Computed values

Crystal	Space group	Theory	Remark	Enthalpy of formation [eV per atom]
B₅N₃P₂	Imm2, #44	PBEsol+SOC	-	-0.6
NiAlGa	Amm2	PBEsol	-	-0.4
LuY₂Cu	P4/mmm, #123	SevenNet-0 (machine-learned potential)	-	-0.1
SrNbO₃	R-3c, #167	rSCAN	doubtful: it includes the strain energy of another functional's geometry	-3.0
NiCu₂Al	P4/mmm, #123	r2SCAN	-	-0.3
Cd₂Hg₂SSe₂Te	Amm2, #38	PET-OMat-S (machine-learned potential)	-	-0.4
YScAl₆	P-6m2, #187	PBEsol	-	-0.4
NbMo₄Pt₂Cu	P-4m2, #115	PBEsol	-	-0.1
D019 MoRh₃	P6₃/mmc, #194	OFR2	doubtful: it includes the strain energy of another functional's geometry	-0.3
CaTiNbIr₂	I-4m2, #119	r2SCAN	-	-0.7
KCsAl2Si2	P4mm	r2SCAN	-	-0.1
In₂Ga₂N₃As	P3m1, #156	OFR2	-	-0.2
Cs₃RbMg₄Bi₄	I4mm, #107	HSE06	-	-0.6
Cu₃BiTe₄	I4/mmm, #139	r²SCAN+SOC	-	0.1
Lu₂MoO₆	I-42m, #121	r2SCAN	-	-3.1
LaPtPdIn	R3m, #160	HSE06	doubtful: it includes the strain energy of another functional's geometry	-1.0